Computed values

## Ta at the coincidence interface of Mo(110) with bcc Ta(110), one solute per 0.63 nm² of interface, lattice-matched at 9:8 surface cells with a 19.5° twist, mismatch strain of 1.1% and 1.1% taken up by Ta
GGA-PBEsol results
remark: not checked against measurements; an idealized interface, with no sites tried inside the Ta; an atom of the conductor has entered the other material
segregation energy at the preferred site with respect to the substitutional position in bulk Mo (negative = exothermic): 0.07 eV

## Mg at the bcc Mo Σ11 (332)[1-10] symmetric tilt boundary, solute swapped for a Mo atom 1.9 Å from the plane of the boundary, one per 0.93 nm² of boundary area
r²SCAN results
remark: this method missed its lab check
E_seg vs. substitutional solute in bulk Mo (E_seg < 0: segregation favored): 0.25 eV

## interfacial Ni at coincident Mo(001)/TiN(001), one solute per 0.79 nm² of interface, lattice-matched at 8:9 surface cells with a 45° twist, mismatch strain of -0.7% and -0.7% taken up by TiN
RPBE results
remark: not checked against measurements; an idealized interface, with no sites tried inside the TiN
segregation energy at the preferred site with respect to the substitutional position in bulk Mo (negative = exothermic): -2.42 eV